Calculated properties

| compound | space group | system | functional | result |
|---|---|---|---|---|
| LuVNO | No. 123 | - | GGA-PBEsol | magnetic moment per atom 0.00 μB/atom |
| MgZn₃O₄ | No. 6 | uniaxial ε_[001] = +1.5%, ε_⊥ = 0 | GGA-PBEsol | strain energy E_s 1.446 meV/atom; σ (uniaxial, tension positive) 2.933 GPa |
| LiVTe2 | P63/mmc | - | HSE06 hybrid DFT | volume per atom 21.0 Å3/atom |
| ZrPd | No. 129 | - | r2SCAN meta-GGA | D(E) averaged from about 0.2 eV below to about 0.2 eV above E_F 0.767 states/eV per atom; mean Fermi speed 2.952 10⁵ m/s; Voigt–Reuss–Hill shear modulus 48.90 GPa; modulus of elasticity (Hill average) 130.4 GPa; elastic stiffness coefficient c11 165.8 GPa; elastic stiffness coefficient c12 121.0 GPa |
| AuPbBi | No. 156 | - | r2SCAN meta-GGA | D(E) averaged from about 0.2 eV below to about 0.2 eV above E_F 0.415 states/eV per atom; mean Fermi speed 8.966 10⁵ m/s |
| Pb₂C | No. 225 | - | GGA-PBEsol | volume per atom 22.6 Å3/atom |
| BaSiCl₆ | No. 225 | - | HSEsol+SOC | calculated band gap 4.30 eV |
| GeSc₄STe₆ | No. 164 | - | rev-vdW-DF2 | volume per atom 27.6 Å3/atom |